[HSE06+D3] BiGeTe3 [R-3]: calculated electronic band gap = 0.62 eV